Formula & Symmetry & System & Theory & Remark & Result \\
\hline
orthorhombic SbO(AsO4) & P2_12_12_1 & iron on the antimony site & r²SCAN with HSE06 band edges & - & ZPL position for hole capture by a center of charge -1 2.35 eV; Franck-Condon shift d_FC for capture of a hole by a center of charge -1 0.79 eV; average phonon energy for hole capture in charge state -1 82 meV; lower-bound estimate of the Huang–Rhys parameter S for hole trapping in charge state -1 9.6; classical barrier for nonradiative hole capture in charge state -1 0.78 eV; emission maximum assuming radiative hole capture by a center of charge -1 1.57 eV \\
SrMg2As2 & P-3m1 & As vacancy & r²SCAN+rVV10 with HSE06 band edges & further charges may be stable & zero-phonon energy for electron capture at a centre of charge +2 1.64 eV; E_rel (e⁻ capture at q = +2) 0.38 eV; average vibrational quantum for electron capture by a centre of charge +2 24 meV; lower limit of the Huang-Rhys parameter for electron capture at q = +2 15.8; classical barrier for electron capture by multiphonon emission at a center of charge +2 1.04 eV; emission peak energy for radiative electron capture in charge state +2 1.26 eV \\
monoclinic AgCdInS3 & Cm & vacancy on the indium sublattice & r²SCAN+rVV10 with HSE06 band edges & further charges may be stable & ZPL position for hole capture by a center of charge 0 0.98 eV; Franck-Condon shift d_FC for capture of a hole by a center of charge 0 0.91 eV; average phonon energy for hole capture in charge state 0 14 meV; lower-bound estimate of the Huang–Rhys parameter S for hole trapping in charge state 0 65.6; classical barrier for nonradiative hole capture in charge state 0 0.00 eV \\
orthorhombic La3BO3N2 & Pnma & vacancy on the lanthanum sublattice, Wyckoff 4c, x = 0.13, y = 0.25, z = 0.73 & r²SCAN with HSE06 band edges & - & zero-phonon energy for electron capture at a centre of charge -2 1.06 eV; E_rel (e⁻ capture at q = -2) 0.84 eV; average vibrational quantum for electron capture by a centre of charge -2 69 meV; lower limit of the Huang-Rhys parameter for electron capture at q = -2 12.1; classical barrier for electron capture by multiphonon emission at a center of charge -2 0.01 eV \\
cubic ZnBe3Se4 & P-43m & aluminum on the zinc site & r²SCAN with HSE06 band edges & - & ZPL position for hole capture by a center of charge -1 3.27 eV; Franck-Condon shift d_FC for capture of a hole by a center of charge -1 0.93 eV; average phonon energy for hole capture in charge state -1 36 meV; classical barrier for nonradiative hole capture in charge state -1 1.47 eV; emission maximum assuming radiative hole capture by a center of charge -1 2.34 eV; emission linewidth at 300 K for hole capture by the -1 charge state 0.56 eV \\
Ag2HgGeS4 & I-42m & Ge vacancy & r²SCAN with HSE06 band edges & further charges may be stable & ZPL position for hole capture by a center of charge -1 1.07 eV; Franck-Condon shift d_FC for capture of a hole by a center of charge -1 0.37 eV; emission maximum assuming radiative hole capture by a center of charge -1 0.70 eV; emission linewidth at 300 K for hole capture by the -1 charge state 0.33 eV \\
monoclinic LaV3O9 & P2_1/m & chromium on the vanadium site, 4f site at (0.44, 0.57, 0.3) & r²SCAN with HSE06 band edges & - & zero-phonon energy for electron capture at a centre of charge +1 2.19 eV; E_rel (e⁻ capture at q = +1) 0.85 eV; average vibrational quantum for electron capture by a centre of charge +1 76 meV; lower limit of the Huang-Rhys parameter for electron capture at q = +1 11.2; classical barrier for electron capture by multiphonon emission at a center of charge +1 0.53 eV; emission peak energy for radiative electron capture in charge state +1 1.34 eV \\
tetragonal hafnium germanate & I4_1/a & fluorine on the oxygen site & r²SCAN with HSE06 band edges & - & ZPL position for hole capture by a center of charge -1 4.46 eV; Franck-Condon shift d_FC for capture of a hole by a center of charge -1 1.34 eV; average phonon energy for hole capture in charge state -1 69 meV; lower-bound estimate of the Huang–Rhys parameter S for hole trapping in charge state -1 19.4; classical barrier for nonradiative hole capture in charge state -1 1.83 eV; emission maximum assuming radiative hole capture by a center of charge -1 3.13 eV \\
gittinsite (CaZrSi2O7) & - & thulium on the calcium site & r²SCAN with HSE06 band edges & further charges may be stable & ZPL position for hole capture by a center of charge 0 5.10 eV; Franck-Condon shift d_FC for capture of a hole by a center of charge 0 1.10 eV; average phonon energy for hole capture in charge state 0 86 meV; lower-bound estimate of the Huang–Rhys parameter S for hole trapping in charge state 0 12.8; classical barrier for nonradiative hole capture in charge state 0 3.62 eV; emission maximum assuming radiative hole capture by a center of charge 0 4.00 eV \\
monoclinic Sr2MgTeO6 & C2/m & vacancy on the magnesium sublattice & r²SCAN with HSE06 band edges & - & zero-phonon energy for electron capture at a centre of charge -1 3.28 eV; E_rel (e⁻ capture at q = -1) 1.53 eV; average vibrational quantum for electron capture by a centre of charge -1 52 meV; lower limit of the Huang-Rhys parameter for electron capture at q = -1 29.2; classical barrier for electron capture by multiphonon emission at a center of charge -1 0.50 eV; emission peak energy for radiative electron capture in charge state -1 1.75 eV \\
alpha-AlF3 & R-3c & interstitial Al & r²SCAN with HSE06 band edges & further charges may be stable & ZPL position for hole capture by a center of charge +2 6.22 eV; Franck-Condon shift d_FC for capture of a hole by a center of charge +2 3.20 eV; average phonon energy for hole capture in charge state +2 50 meV; lower-bound estimate of the Huang–Rhys parameter S for hole trapping in charge state +2 63.4; classical barrier for nonradiative hole capture in charge state +2 0.71 eV; emission maximum assuming radiative hole capture by a center of charge +2 3.02 eV \\
pyrochlore scandium disilicate & Fd-3m & vacancy on the scandium sublattice & r²SCAN with HSE06 band edges & - & zero-phonon energy for electron capture at a centre of charge -2 4.11 eV; E_rel (e⁻ capture at q = -2) 1.37 eV; average vibrational quantum for electron capture by a centre of charge -2 74 meV; lower limit of the Huang-Rhys parameter for electron capture at q = -2 18.3; classical barrier for electron capture by multiphonon emission at a center of charge -2 1.38 eV; emission peak energy for radiative electron capture in charge state -2 2.74 eV \\
monoclinic ZrO2 & P21/c & P on O's site, site 4e at 0.43 0.17 0.66 & r²SCAN with HSE06 band edges & further charges may be stable & ZPL position for hole capture by a center of charge -1 3.17 eV; Franck-Condon shift d_FC for capture of a hole by a center of charge -1 0.91 eV; average phonon energy for hole capture in charge state -1 57 meV; lower-bound estimate of the Huang–Rhys parameter S for hole trapping in charge state -1 16.0; classical barrier for nonradiative hole capture in charge state -1 1.40 eV; emission maximum assuming radiative hole capture by a center of charge -1 2.26 eV \\
triclinic magnesium pyroborate & - & vacancy on the magnesium sublattice, Wyckoff site 2i, x = 0.27, y = 0.63, z = 0.9 & r²SCAN with HSE06 band edges & further charges may be stable & zero-phonon energy for electron capture at a centre of charge -1 4.52 eV; E_rel (e⁻ capture at q = -1) 1.40 eV; average vibrational quantum for electron capture by a centre of charge -1 94 meV; lower limit of the Huang-Rhys parameter for electron capture at q = -1 14.9; classical barrier for electron capture by multiphonon emission at a center of charge -1 1.74 eV; emission peak energy for radiative electron capture in charge state -1 3.12 eV \\
chalcopyrite copper aluminum disulfide & - & interstitial copper & r²SCAN with HSE06 band edges & further charges may be stable & ZPL position for hole capture by a center of charge -1 2.42 eV; Franck-Condon shift d_FC for capture of a hole by a center of charge -1 0.51 eV; average phonon energy for hole capture in charge state -1 34 meV; lower-bound estimate of the Huang–Rhys parameter S for hole trapping in charge state -1 14.9; classical barrier for nonradiative hole capture in charge state -1 1.78 eV; emission maximum assuming radiative hole capture by a center of charge -1 1.91 eV \\
Ca3Ti2O7 & Cmc21 & Al on Ti's site & r²SCAN with HSE06 band edges & - & zero-phonon energy for electron capture at a centre of charge 0 3.09 eV; E_rel (e⁻ capture at q = 0) 1.17 eV; average vibrational quantum for electron capture by a centre of charge 0 62 meV; lower limit of the Huang-Rhys parameter for electron capture at q = 0 18.9; classical barrier for electron capture by multiphonon emission at a center of charge 0 0.79 eV; emission peak energy for radiative electron capture in charge state 0 1.92 eV \\